## (10-10)-plane 180° domain wall of wz-LiI, IDB* in the zigzag configuration
r²SCAN+rVV10 results
remark: this method missed its lab check
expansion across the wall: 6 pm

## (21-30)-plane 180° domain wall of wz-ZnO, IDB*-type boundary kinked every 2½ cells, advancing by displacement of its kinks, biaxially strained by +1% in the plane normal to the polar axis
r²SCAN+rVV10 results
remark: this method missed its lab check
expansion across the wall: 7 pm

## (21-30)-plane 180° domain wall of wz-AlN, IDB*-type boundary kinked every 2½ cells, advancing by displacement of its kinks, biaxially strained by +1% in the plane normal to the polar axis
r²SCAN+rVV10 results
remark: this method missed its lab check
expansion across the wall: 4 pm

## the 180° domain wall on (10-10) in wurtzite GaP, the zigzag inversion boundary IDB*, at -3% biaxial strain across the polar axis
r²SCAN+rVV10 results
remark: this method missed its lab check
expansion across the wall: 6 pm

## (10-10)-plane 180° domain wall of wz-ZnS, zigzag IDB*, -4% biaxial strain in the c-plane
r²SCAN+rVV10 results
remark: this method missed its lab check
expansion across the wall: 7 pm

## (11-20)-plane 180° domain wall of wz-ZnSe, armchair boundary between domains of opposite polarity
r²SCAN+rVV10 results
remark: this method missed its lab check
expansion across the wall: 10 pm

## (21-30)-plane 180° domain wall of wz-CdSe, IDB* inversion domain boundary, kinks every 2½ unit cells, wall step by motion of these kinks
r²SCAN+rVV10 results
remark: this method missed its lab check
expansion across the wall: 12 pm

## the 180° domain wall on (21-30) in wurtzite CuI, an IDB* with a kink every 2½ cells, whose step moves those kinks, at -3% biaxial strain across the polar axis
r²SCAN+rVV10 results
remark: this method missed its lab check
expansion across the wall: -14 pm

## (21-30)-plane 180° domain wall of wz-BN, IDB* inversion domain boundary, kinks every 2½ unit cells, wall step by motion of these kinks
r²SCAN+rVV10 results
remark: this method missed its lab check
expansion across the wall: 3 pm

## (10-10)-plane 180° domain wall of wz-InN, zigzag IDB*, -2% biaxial strain in the c-plane
r²SCAN+rVV10 results
remark: this method missed its lab check; one structure has almost no gap
expansion across the wall: 6 pm

## (11-20)-plane 180° domain wall of wz-CuBr, armchair domain wall between opposite polarities, -3% biaxial strain transverse to the polar axis
r²SCAN+rVV10 results
remark: this method missed its lab check
expansion across the wall: -8 pm

## (11-20)-plane 180° domain wall of wz-AlP, armchair boundary between domains of opposite polarity
r²SCAN+rVV10 results
remark: this method missed its lab check
expansion across the wall: 7 pm

## (31-40)-plane 180° domain wall of wz-GaN, IDB*-type boundary kinked every 3½ cells, advancing by displacement of its kinks, biaxially strained by +3% in the plane normal to the polar axis
r²SCAN+rVV10 results
remark: this method missed its lab check
expansion across the wall: 5 pm

## (21-30)-plane 180° domain wall of wz-MgSe, IDB*-type boundary kinked every 2½ cells, advancing by displacement of its kinks, biaxially strained by -3% in the plane normal to the polar axis
r²SCAN+rVV10 results
remark: this method missed its lab check
expansion across the wall: 10 pm

## (11-20)-plane 180° domain wall of wz-MgS, armchair boundary between domains of opposite polarity
r²SCAN+rVV10 results
remark: this method missed its lab check
expansion across the wall: 8 pm

## (31-40)-plane 180° domain wall of wz-CdS, IDB* inversion domain boundary, kinks every 3½ unit cells, wall step by motion of these kinks
r²SCAN+rVV10 results
remark: this method missed its lab check
expansion across the wall: 12 pm